We ran r²SCAN ΔSCF on r²SCAN+rVV10 geometries on a C atom (bonded to 3 H and C; one of 2 alike) of intact adsorbed iPrOH on fluorinated monoclinic HfO2(001), with 7.6 bridging F per nm² (coverage 0.95 per nm²) (remark: not checked against measurements; one of several forms of this termination; the surface is metastable, as it has a lower form) and found that its core-level C 1s binding-energy shift (relative to C bonded to 3 H and C in gaseous iPrOH, a mean over 2 such atoms) is -0.10 eV, its initial-state part of the C 1s shift (relative to C bonded to 3 H and C in gaseous iPrOH, a mean over 2 such atoms) is 0.88 eV and its final-state (screening) part of the C 1s shift (relative to C bonded to 3 H and C in gaseous iPrOH, a mean over 2 such atoms) is -0.98 eV. When a C atom (in C4H10GaO3; bonded to 3 H and C) of the adsorbed product of the step O-GaEt2* + O3 → O-GaEt(CH2CH2-OOOH)* (earlier: GaEt3 binds at O-H and loses Et as C2H6) on (101) surface of α-cristobalite SiO2 with a single-silanol density of 4.9 nm⁻² (adsorbed at an areal density of 0.61/nm²) is calculated with HSE06 ΔSCF on r²SCAN+rVV10 geometries (remark: not checked against measurements; the product may have lower forms), the core-level C 1s binding-energy shift (relative to C bonded to 3 H and C in gaseous GaEt3) is -0.13 eV. We ran HSE06 ΔSCF on r²SCAN+rVV10 geometries on a C atom (in C4H13N2OZr; bonded to 3 H and N; one of 4 alike) of the adsorbed product of the step O-Zr(NMe2)3* + H2O → O-Zr(NMe2)2(OH)* + HNMe2 (earlier: Zr(NMe2)4 binds at O-H and loses NMe2 as HNMe2) on hydroxylated monoclinic ZrO2(-111), with 4.5 bridging OH per nm² (coverage 0.75 per nm²) (remark: not checked against measurements; the product may have lower forms) and found that its core-level C 1s binding-energy shift (relative to C bonded to 3 H and N in gaseous Zr(NMe2)4, a mean over 8 such atoms) is -0.81 eV. We ran PBEsol ΔSCF on r²SCAN+rVV10 geometries on a C atom (in C3H7O; bonded to H, O and 2 C) of the adsorbed product of the step Ti(OiPr)4 → Ti(OiPr)3* + OiPr* on bare wurtzite ZnO(10-10) surface (adsorbed at an areal density of 0.75/nm²) (remark: not checked against measurements; the product may have lower forms) and found that its core-level C 1s binding-energy shift (relative to C bonded to H, O and 2 C in gaseous Ti(OiPr)4) is -0.88 eV. When a C atom (bonded to 3 H and C; C-C 1.54 Å) of intact adsorbed AlEt3 on β-Si3N4(0001) with 6.0 OH and 6.0 NH per nm² (coverage 0.67 per nm²) is calculated with PBEsol ΔSCF on r²SCAN+rVV10 geometries (remark: not checked against measurements; the surface is metastable, as it has a lower form), the core-level C 1s binding-energy shift (relative to C bonded to 3 H and C in gaseous AlEt3) is -1.19 eV.